First-principles data

Ca2AgGa2 in #12 by DFT-r2SCAN → formation enthalpy -0.46 eV per atom
Rb6Au2O in #14 by DFT-r2SCAN → formation enthalpy -0.50 eV per atom
Ti2MnIr in #123 by DFT-r2SCAN → average Bader volume per Ti atom 9.2 Å^3, average Bader volume per Mn atom 15.1 Å^3, average Bader volume per Ir atom 22.3 Å^3
Gd(OH)2Cl in #62 by r²SCAN+rVV10 → saturation magnetization 0.57 T
KSO2Br in #59 by r²SCAN+rVV10 → electron effective mass m* 0.81 m₀
YRh4ZnAl2 in #123 by DFT-r2SCAN → imaginary part of the interband dielectric function at 0.5 eV 26, imaginary part of the interband dielectric function at 0.75 eV 25, imaginary part of the interband dielectric function at 1 eV 26, imaginary part of the interband dielectric function at 1.25 eV 26, imaginary part of the interband dielectric function at 1.5 eV 26, imaginary part of the interband dielectric function at 2 eV 22
LaCuZn11 in #12 by DFT-r2SCAN → La-site V_zz 5.50 ×10²¹ V/m², asymmetry parameter η of the La EFG tensor 0.41, La NQCC (absolute value) 27.4 MHz, frequency of the uppermost La NQR line 5.76 MHz, Cu-site V_zz -1.13 ×10²¹ V/m², asymmetry parameter η of the Cu EFG tensor 0.23
RbRhVCl6 in #149 by r²SCAN+U+rVV10 → density of states effective mass for electrons 13 m₀, effective density of states in the conduction band at 300 K 1.1e+21 cm⁻³, separation between the lowest conduction band and the next one of the same spin 0.01 eV, energy separation to the opposite-spin conduction band minimum 0.04 eV, m*_DOS,h 18 m₀, VB effective density of states at 300 K 2e+21 cm⁻³